Task: estimate the r²SCAN+rVV10 result for Ba2GeS4 [Pnma].
Answer: bulk modulus B 39 GPa

Q: What does r²SCAN give for CaAl4Si2O12H2 [Cc]?
A: The bulk modulus B is 112 GPa.